First-principles data

We ran SevenNet-0 (machine-learned potential) on Cd2Zn3O5 in R3m and found that its ΔE_f is -1.25 eV per atom.

We ran DD-RSH-CAM on cubic Mg3S4Zn in No. 215 and found that its calculated energy gap is 5.01 eV.

We ran PBEsol on HfTi5W2Zn4 in I4/mmm and found that its C33 is 170.5 GPa, its C44 is 75.99 GPa, its polycrystalline Poisson's ratio ν (Hill average) is 0.313, its polycrystalline longitudinal sound velocity is 4.896 km s⁻¹, its polycrystalline shear wave velocity is 2.556 km s⁻¹ and its elastic-constant Debye temperature T_D is 340.2 K.

When orthorhombic HfRh in No. 63 is calculated with HSE06 (remark: doubtful: it includes the strain energy of another functional's geometry), the ΔE_f is -1.04 eV per atom. Measurements on HfRh (phase not stated) find a formation enthalpy of -191.6 kJ/mol (calorimeter at 1400 K, high-temperature mixing calorimetry).

We ran AM05 on tetragonal AgAl5Cu4 in No. 123 and found that its ΔE_f is -0.13 eV per atom.

When rhombohedral CsLaTe2 in No. 160 (-1.2% uniaxial strain along [11-20]) is calculated with SCAN, the calculated smallest direct gap is 2.398 eV.

We ran PET-MAD-S 1.6 (machine-learned potential) on InGa2PBi2 in P3m1 and found that its ΔE_f is -0.05 eV per atom.

We ran r2SCAN on trigonal Al3NiRu2 in No. 164 (at 7.5 GPa) and found that its cell length a is 4.118 Å, its c lattice constant is 5.025 Å, its ρ is 7.690 g/cc, its mean nearest-neighbour distance is 2.491 Å, its shortest Ru nearest-neighbour distance is 2.481 Å and its largest Ru–ligand distance in the first coordination shell is 2.544 Å.

When KNO3 in R32 is calculated with HSE06, the ΔE_f is -0.99 eV per atom. In experiments on KNO3 (niter, Pnma), the formation enthalpy is -117.76 kcal/mol (298 K).

When monoclinic Ca2HfPSb3Zr in No. 6 is calculated with PET-MAD-S 1.6 (machine-learned potential), the polycrystalline shear wave velocity is 2.584 km s⁻¹ and the elastic-constant Debye temperature T_D is 287.3 K.

We ran HSE06+D3(BJ) on Hf2SnSe4Te2 in C2/m and found that its volume is 26.0 Å³/atom.

When monoclinic HfN2O4TiY2 in No. 5 is calculated with PBEsol (remark: doubtful: the cell and its end members may not have kept one structure), the excess enthalpy over a mechanical mixture of I212121 YTiNO2 and I212121 YHfNO2 is 8.321 meV atom⁻¹.

We ran PBEsol+D3 on triclinic AlAsIn3P2Sb in No. 1 and found that its m_h* (harmonic average over directions) is 0.114 m_0.

When tetragonal BeGe2MgP4 in No. 82 (-2% biaxial strain in the (110) plane) is calculated with PET-OMAD-S (machine-learned potential), the volume is 19.1 Å³/atom.

We ran PET-OMAD-S (machine-learned potential) on orthorhombic AlAs4BIn2 in No. 38 (at 4 GPa) and found that its minimum optical phonon frequency ω_min at the Γ point (imaginary modes negative) is 28.39 1/cm.

When tetragonal RuY3Zn2 in No. 123 is calculated with PBEsol (remark: without LO-TO splitting), the highest-frequency Γ mode without LO–TO splitting is 197 1/cm.

We ran PBEsol on hexagonal AsAuLi2 in No. 194 and found that its volume is 16.5 Å³/atom.

When tetragonal CuGe2MnPd in No. 119 is calculated with r2SCAN+SOC, the DOS near E_F (about ±0.2 eV) is 0.332 states/eV per atom, the largest local spin magnetic moment μ_spin is 4.149 Bohr magnetons and the max. abs. orbital moment on a single atom is 0.011 Bohr magnetons.

We ran r2SCAN on trigonal Ga2LaNi2Sc in No. 164 and found that its ρ is 6.636 g/cc, its mean nearest-neighbour distance is 2.654 Å, its cell length a is 4.275 Å, its c lattice constant is 6.968 Å and its average Ga-site bond length (10 nearest neighbors) is 2.829 Å.

When trigonal AlBGa2P4 in No. 156 is calculated with LDA, the volume is 17.6 Å³/atom.

When cubic CuMgPtTi in No. 216 is calculated with EAM (force field), the polycrystalline longitudinal sound velocity is 4.405 km s⁻¹, the polycrystalline shear wave velocity is 1.812 km s⁻¹ and the elastic-constant Debye temperature T_D is 239.8 K.

We ran HSE06 on AlSbO4 in Cmmm (on the lattice of AlAsO4) and found that its calculated smallest direct gap is 5.489 eV.

We ran TPSS on tetragonal Au2MgSnSr in No. 119 and found that its calculated energy gap is 0.00 eV.

We ran PBEsol on tetragonal HfIr2TiY in No. 119 and found that its volume is 20.0 Å³/atom.